DFT results

- WC-type tantalum nitride, substitutional Ir impurity at the Ta site (IrTa): PBEsol (remark: not checked against measurements) algebraically smallest eigenvalue of P_ij, the elastic dipole tensor (positive if the crystal expands) 2.2 eV, middle principal value of the elastic dipole tensor P_ij (positive = expands the crystal) 2.2 eV, largest eigenvalue of the defect force-dipole tensor (positive when the defect expands the lattice) 3.0 eV